[rev-vdW-DF2] surface step Ru(acac)3* → Ru(CH₃C(O)CHC(CH₂)O)(acac)2* + H* on a slab of Ru(101̄5) carrying 10.6 preadsorbed B atoms per nm², 1.69 nm² cell, acac: acetylacetonate (remark: the surface itself rearranges; the search may have missed a lower arrangement of the layer): C-H distance in the transition state (breaking bond) = 1.56 Å, magnitude of the transition state's imaginary frequency (rigid slab) = 835 cm-1, net Bader charge on the adsorbate in the transition state = -0.47 e, zero-point correction to the forward barrier = -0.13 eV
[rev-vdW-DF2] reaction CHCCHCCHO* + O* → CHCCHCCO* + OH* on the Rh(100) surface: C-H distance in the transition state (breaking bond) = 1.37 Å, H-O distance in the transition state (forming bond) = 1.19 Å, magnitude of the transition state's imaginary frequency (rigid slab) = 1198 cm-1, net Bader charge on the adsorbate in the transition state = -1.14 e, zero-point correction to the forward barrier = -0.13 eV
[rev-vdW-DF2] H atom transfer from adsorbed CH₂CN to the Al-terminated NiAl(100) surface, leaving CHCN*: C-H distance in the transition state (breaking bond) = 1.51 Å, magnitude of the transition state's imaginary frequency (rigid slab) = 1011 cm-1, net Bader charge on the adsorbate in the transition state = -1.94 e, zero-point correction to the forward barrier = -0.19 eV
[rev-vdW-DF2] (CH₃)₃CNH₂(ads) → CH₃C(CH₂)(CH₃)NH₂(ads) + H(ads) on Mo(110) at a CO precoverage of 10.7 nm⁻², slab cell with a surface area of 1.12 nm²: C-H distance in the transition state (breaking bond) = 1.58 Å, magnitude of the transition state's imaginary frequency (rigid slab) = 1066 cm-1, net Bader charge on the adsorbate in the transition state = -0.08 e, zero-point correction to the forward barrier = -0.08 eV